Simulation summary

compound & case & theory & remark & E_ads before reaction (negative = bound) [eV] & E_rxn (non-interacting reactants to non-interacting products) [eV] & reaction energy from isolated reactants to adsorbed products (before desorption) [eV] & gaseous product desorption energy [eV] \\
\hline
α-cristobalite SiO2(101) with 4.9 single silanols per nm² & reaction O-SiH3* + MeOH → O-SiH2(OMe)* + H2 (co-reactant's ligand exchange; following O-H* + SiH3(NiPr2) → O-SiH3* + HNiPr2; the grafted Si is bonded to one O of the surface), 1.63 nm² cell & HSE06-D3(BJ)//r²SCAN+rVV10 with a CCSD(T) cluster correction & not checked against measurements & -0.74 & -1.27 & -1.34 & 0.07 \\